Calculated properties

[HSE06 on r2SCAN geometries] low-density amorphous InGaZnO₄ (5.24 g/cm³), H atom (neighbours Zn at 1.63 Å (which has 2 O), Zn at 1.71 Å (3 O); nearest O at 2.58 and 3.10 Å; H at 2.24 Å) at an O vacancy holding two H (charge 0; as two H on metals; the missing O was bonded to 2 Ga and 1 Zn; nearest metals Zn at 1.7 Å, Ga at 2.0 Å, Ga at 2.7 Å, Zn at 2.8 Å and Zn at 3.5 Å) (remark: such values missed their lab check, which had only other elements; a learned potential made the glass; includes a lasting rearrangement of the glass): quadrupole coupling C_Q of ²H = 0.059 MHz, field-gradient asymmetry η = 0.50
[r²SCAN] amorphous phase of In-Ga-Zn-O with 4:1:1 cation stoichiometry, H atom (of a hydroxyl; nearest O at 0.985 and 1.81 Å; its O has In at 2.11 Å (which has 5 O), Zn at 2.12 Å (4 O), Zn at 2.42 Å (5 O)) at interstitial H (charge -1; as a hydroxyl; nearest metals Zn at 2.3 Å, Ga at 2.5 Å, In at 2.5 Å, Zn at 2.7 Å and Ga at 2.8 Å) (remark: such values missed their lab check, which had only other elements; a learned potential made the glass; it may ionize in a larger cell; metals trap two of the electrons, and in HSE06 such forms are almost never as stable as charge +1): quadrupole coupling C_Q of ²H = 0.228 MHz, field-gradient asymmetry η = 0.06
[r²SCAN] amorphous In-Zn-O with In:Zn = 1:1, H atom (neighbours Zn at 1.76 Å (which has 3 O), In at 1.97 Å (5 O); nearest O at 2.72 and 2.75 Å) at an O vacancy holding one H (charge +1; as H on metal; the missing O was bonded to 1 In and 3 Zn; nearest metals Zn at 1.7 Å, In at 2.2 Å, Zn at 2.4 Å, Zn at 2.5 Å and In at 3.3 Å) (remark: such values missed their lab check, which had only other elements; a learned potential made the glass): quadrupole coupling C_Q of ²H = 0.054 MHz, field-gradient asymmetry η = 0.17
[LAK on r2SCAN geometries] amorphous phase of In-Ga-Zn-O with 5:1:6 cation stoichiometry, H atom (neighbours Zn at 1.64 Å (which has 4 O), In at 1.93 Å (5 O); nearest O at 2.60 and 2.65 Å) at an O vacancy holding one H (charge +1; as H on metal; the missing O was bonded to 1 In and 3 Zn; nearest metals Zn at 1.8 Å, In at 2.1 Å, Zn at 2.4 Å, Zn at 2.4 Å and In at 3.6 Å) (remark: such values missed their lab check, which had only other elements; a learned potential made the glass): quadrupole coupling C_Q of ²H = 0.055 MHz, field-gradient asymmetry η = 0.52
[r²SCAN] amorphous phase of In-Ga-Zn-O with 2:2:1 cation stoichiometry, H atom (of a hydroxyl; nearest O at 0.988 and 1.82 Å; its O has In at 2.17 Å (which has 6 O), In at 2.26 Å (5 O), In at 2.46 Å (6 O)) at interstitial H (charge -1; as a hydroxyl; nearest metals Zn at 2.5 Å, In at 2.6 Å, In at 2.6 Å, Zn at 2.9 Å and Ga at 3.0 Å) (remark: such values missed their lab check, which had only other elements; a learned potential made the glass; metals trap two of the electrons, and in HSE06 such forms are almost never as stable as charge +1; includes a lasting rearrangement of the glass): quadrupole coupling C_Q of ²H = 0.229 MHz, field-gradient asymmetry η = 0.05
[LAK on r2SCAN geometries] amorphous In₂O₃ (a-In₂O₃), H atom (neighbours In at 1.86 Å (which has 5 O), In at 2.34 Å (5 O); nearest O at 2.67 and 2.82 Å) at an O vacancy holding one H (charge +1; as H on metal; the missing O was bonded to 3 In; nearest metals In at 2.3 Å, In at 2.7 Å, In at 2.8 Å, In at 2.8 Å and In at 3.6 Å) (remark: such values missed their lab check, which had only other elements; a learned potential made the glass): quadrupole coupling C_Q of ²H = 0.038 MHz, field-gradient asymmetry η = 0.37
[r²SCAN] amorphous phase of In-Ga-Zn-O with 2:3:1 cation stoichiometry, H atom (neighbours Ga at 1.61 Å (which has 4 O), In at 2.19 Å (5 O); nearest O at 2.49 and 2.59 Å) at an O vacancy holding one H (charge +1; as H on metal; the missing O was bonded to 1 In and 2 Ga; nearest metals Ga at 1.8 Å, In at 2.2 Å, Ga at 2.9 Å, Ga at 3.4 Å and Ga at 3.6 Å) (remark: such values missed their lab check, which had only other elements; a learned potential made the glass; includes a lasting rearrangement of the glass): quadrupole coupling C_Q of ²H = 0.062 MHz, field-gradient asymmetry η = 0.30
[LAK on r2SCAN geometries] amorphous phase of In-Ga-Zn-O with 2:1:1 cation stoichiometry, H atom (neighbours In at 1.83 Å (which has 4 O), In at 2.09 Å (5 O); nearest O at 2.90 and 2.97 Å) at an O vacancy holding one H (charge +1; as H on metal; the missing O was bonded to 2 In and 1 Ga; nearest metals In at 2.1 Å, In at 2.1 Å, Ga at 2.8 Å, Zn at 3.7 Å and Ga at 3.9 Å) (remark: such values missed their lab check, which had only other elements; a learned potential made the glass; includes a lasting rearrangement of the glass): quadrupole coupling C_Q of ²H = 0.056 MHz, field-gradient asymmetry η = 0.21
[r²SCAN] amorphous phase of In-Ga-Zn-O with 1:3:2 cation stoichiometry, H atom (neighbours Zn at 1.67 Å (which has 3 O), Ga at 2.01 Å (4 O), In at 2.12 Å (4 O); nearest O at 2.46 and 2.57 Å) at an O vacancy holding one H (charge +1; as H on metal; the missing O was bonded to 1 In, 1 Ga and 2 Zn; nearest metals Ga at 1.8 Å, Zn at 1.9 Å, In at 2.4 Å, Zn at 2.6 Å and Ga at 3.6 Å) (remark: such values missed their lab check, which had only other elements; a learned potential made the glass; the sign means little, as η is near 1): quadrupole coupling C_Q of ²H = -0.042 MHz, field-gradient asymmetry η = 0.89
[r²SCAN] amorphous In-Ga-O with In:Ga = 1:2, H atom (neighbours Ga at 1.81 Å (which has 4 O), In at 1.87 Å (5 O); nearest O at 2.43 and 2.44 Å) at interstitial H (charge -1; as H on metal; nearest metals Ga at 1.8 Å, In at 1.9 Å, In at 2.7 Å, Ga at 2.9 Å and Ga at 3.4 Å) (remark: such values missed their lab check, which had only other elements; a learned potential made the glass; usually not the lowest form at this charge): quadrupole coupling C_Q of ²H = 0.072 MHz, field-gradient asymmetry η = 0.06
[LAK on r2SCAN geometries] amorphous phase of In-Ga-Zn-O with 2:1:2 cation stoichiometry, H atom (of a hydroxyl; nearest O at 1.004 and 1.65 Å; its O has Zn at 1.96 Å (which has 3 O), Ga at 1.96 Å (5 O), Zn at 2.24 Å (5 O)) at interstitial H (charge -1; as a hydroxyl; nearest metals Ga at 2.4 Å, Zn at 2.4 Å, Zn at 2.6 Å, Zn at 2.7 Å and Zn at 2.9 Å) (remark: such values missed their lab check, which had only other elements; a learned potential made the glass; metals trap two of the electrons, and in HSE06 such forms are almost never as stable as charge +1; includes a lasting rearrangement of the glass): quadrupole coupling C_Q of ²H = 0.180 MHz, field-gradient asymmetry η = 0.09
[HSE06 on r2SCAN geometries] amorphous phase of In-Ga-Zn-O with 10:1:1 cation stoichiometry, H atom (of a hydroxyl; nearest O at 0.973 and 2.21 Å; its O has In at 2.11 Å (which has 6 O), In at 2.13 Å (6 O)) at interstitial H (charge +1; as a hydroxyl; nearest metals In at 2.6 Å, In at 2.6 Å, Ga at 2.7 Å, In at 3.1 Å and Zn at 3.2 Å) (remark: such values missed their lab check, which had only other elements; a learned potential made the glass): quadrupole coupling C_Q of ²H = 0.276 MHz, field-gradient asymmetry η = 0.06